Ti2PTe2 in R-3m by DFT-r2SCAN → width of the hyperbolic range of photon energy 0.00 eV, chroma C* 5, lightness L* 73, redness a* 2, yellowness b* -4, least plasma energy over polarisations 1.20 eV